compound & system & theory & remark & core-level Hf 4f7/2 binding-energy shift (relative to the substrate's own line) [eV] \\
\hline
HfO2(001) (monoclinic, hydroxylated, bridging OH at 7.6 nm⁻²) & surface Hf atom (bonded to 6 O, and to O of the adsorbate; 1.1 Å below the adsorbate-free surface's top heavy atom) beside intact adsorbed H2O, coverage 0.95 per nm² & PBEsol ΔSCF on r2SCAN+rVV10 geometries & its lab check passed, but had no case like this; less sure for a transition metal in a compound & 0.10 \\